## CuAu-type LiBi
RPBE + Boltzmann transport results
remark: the same calculation in r2SCAN missed its lab check
phonon-limited electrical resistivity along a at 295 K: 10.4 μΩ-cm
electrical resistivity due to phonon scattering at 295 K, current along c: 23.6 μΩ-cm
ρ_ph,avg at 295 K (average over directions): 12.8 μΩ-cm

## HfCo2Si2 in I4/mmm
PBEsol + Boltzmann transport results
remark: the same calculation in r2SCAN missed its lab check
phonon-limited electrical resistivity along a at 295 K: 18.5 μΩ-cm
electrical resistivity due to phonon scattering at 295 K, current along c: 7.56 μΩ-cm
ρ_ph,avg at 295 K (average over directions): 12.5 μΩ-cm

## PtHg in P4/mmm
PBEsol + Boltzmann transport with electron-phonon scattering results
remark: the same calculation in r2SCAN missed its lab check
phonon-limited electrical resistivity along a at 295 K: 5.46 μΩ-cm
electrical resistivity due to phonon scattering at 295 K, current along c: 2.66 μΩ-cm
phonon-limited resistivity 3/Tr(σ) at 295 K: 4.04 μΩ-cm
carrier mean free path of the electrons at 295 K, as the ρλ product over the electron-phonon resistivity: 28.4 nm

## Li2AgAl in F-43m
r2SCAN+SOC + Boltzmann transport results
remark: the same calculation in r2SCAN missed its lab check
electron-phonon resistivity ρ_e-ph at T = 295 K: 6.67 μΩ-cm
electron-phonon resistivity ρ_e-ph at T = 373 K: 8.73 μΩ-cm
electron-phonon resistivity ρ_e-ph at T = 673 K: 16.4 μΩ-cm

## silver(II) oxide in P42/mmc
PBEsol + Boltzmann transport with electron-phonon scattering results
remark: the same calculation in r2SCAN missed its lab check
phonon-limited electrical resistivity along a at 295 K: 95.6 μΩ-cm
electrical resistivity due to phonon scattering at 295 K, current along c: 56.5 μΩ-cm
phonon-limited resistivity 3/Tr(σ) at 295 K: 77.7 μΩ-cm
carrier mean free path of the electrons at 295 K, as the ρλ product over the electron-phonon resistivity: 2.19 nm

## MgIn3 in Pm-3m
RPBE + Boltzmann transport results
remark: the same calculation in r2SCAN missed its lab check
electron-phonon resistivity ρ_e-ph at T = 295 K: 9.49 μΩ-cm
electron-phonon resistivity ρ_e-ph at T = 373 K: 12.2 μΩ-cm
electron-phonon resistivity ρ_e-ph at T = 673 K: 22.9 μΩ-cm

## LiMgPdSb in F-43m
PBEsol + Boltzmann transport with electron-phonon scattering results
remark: the same calculation in r2SCAN missed its lab check; the lattice has imaginary phonons at 295 K in one or more functionals
electron-phonon resistivity ρ_e-ph at T = 295 K: 46.3 μΩ-cm
carrier mean free path of the electrons at 295 K, as the ρλ product over the electron-phonon resistivity: 9.22 nm

## bcc strontium
r2SCAN + Boltzmann transport with electron-phonon scattering results
electron-phonon resistivity ρ_e-ph at T = 295 K: 22.0 μΩ-cm
carrier mean free path of the electrons at 295 K, as the ρλ product over the electron-phonon resistivity: 11.6 nm

## B19 MoIr in Pmma, c > a > b
r2SCAN + Boltzmann transport with electron-phonon scattering results
remark: this method missed its lab check; the phonons aren't converged
phonon-limited electrical resistivity along a at 295 K: 11.2 μΩ-cm
ρ_b(295 K), phonon-limited: 11.3 μΩ-cm
electrical resistivity due to phonon scattering at 295 K, current along c: 11.3 μΩ-cm
phonon-limited resistivity 3/Tr(σ) at 295 K: 11.3 μΩ-cm
carrier mean free path of the electrons at 295 K, as the ρλ product over the electron-phonon resistivity: 6.16 nm

## B19 WIr in Pmma
RPBE + Boltzmann transport results
remark: the same calculation in r2SCAN missed its lab check
phonon-limited electrical resistivity along a at 295 K: 11.9 μΩ-cm
ρ_b(295 K), phonon-limited: 11.7 μΩ-cm
electrical resistivity due to phonon scattering at 295 K, current along c: 12.2 μΩ-cm
ρ_ph,avg at 295 K (average over directions): 11.9 μΩ-cm

## CaPt5 in P6/mmm
r2SCAN+SOC + Boltzmann transport results
remark: the same calculation in r2SCAN missed its lab check
phonon-limited electrical resistivity along a at 295 K: 27.7 μΩ-cm
electrical resistivity due to phonon scattering at 295 K, current along c: 18.5 μΩ-cm
ρ_ph,avg at 295 K (average over directions): 23.7 μΩ-cm

## L12 YPt3 in Pm-3m
RPBE + Boltzmann transport with electron-phonon scattering results
remark: the same calculation in r2SCAN missed its lab check
electron-phonon resistivity ρ_e-ph at T = 295 K: 16.0 μΩ-cm
carrier mean free path of the electrons at 295 K, as the ρλ product over the electron-phonon resistivity: 6.93 nm